formula & symmetry & case & theory & remark & result \\
\hline
ZnMg$_{3}$O$_{4}$ & R-3m & -3% isotropic strain within the (0001) plane & SevenNet-0+D3(BJ) (machine-learned potential) & - & strain energy per atom 19.15 meV/atom; mean in-plane normal stress in the tension-positive convention -11.61 GPa \\
Hf$_{2}$GeSiO$_{8}$ & Cmm2 & - & DFT-PBE & - & mass density 7.546 g cm⁻³; average nearest-neighbor distance 1.887 Å; a 6.488 Å; b lattice parameter 6.532 Å; c-axis lattice parameter 6.082 Å; average nearest-neighbor distance at the 6-coordinate Hf site 2.077 Å \\
TiHf$_{3}$N$_{4}$ & Cmmm & +2% isotropic strain within the (100) plane & DFT-PBE & - & cell volume per atom 11.5 A^3/atom \\
AlGa$_{2}$N$_{3}$ & Cc & -3% biaxial strain in (001), no Poisson relaxation & PET-MAD-S 1.6 (machine-learned potential) & - & strain energy per atom 33.24 meV/atom; mean in-plane normal stress in the tension-positive convention -17.13 GPa \\
MgCuZn4O6 & P3m1 & +3% biaxial strain in (0001), no Poisson relaxation & DFT-PBE & - & average nearest-neighbor distance 2.034 Å; shortest O–X distance (X in the first shell) 2.022 Å; longest O bond length in the first coordination shell 2.075 Å \\
Li$_{6}$CS & P-6m2 & -1.5% isotropic strain within the (0001) plane & DFT-PBEsol & doubtful & cell volume per atom 11.9 A^3/atom \\
ZrS2 & - & sheet & hybrid DFT (HSE06) & - & theoretical smallest direct gap 2.598 eV \\
jacutingaite (HgPt$_{2}$Se$_{3}$) & - & - & LAK & - & electronic density of states near the Fermi level (within about 0.4 eV) 0.165 states/eV per atom \\
Al4Te2SeS & P3m1 & -2% uniaxial strain along [1-100] & DFT (LDA) & - & theoretical smallest direct gap 1.171 eV \\
Ni$_{3}$Co$_{3}$Fe$_{2}$ & P-4m2 & - & PET-OMat-S (machine-learned potential) & - & bulk modulus 175 GPa \\
CoPtOSe & R3m & - & optB88-vdW & - & cell volume per atom 14.2 A^3/atom \\
TiZrPtS$_{6}$ & - & nanosheet & PW91 & - & theoretical smallest direct gap 1.181 eV \\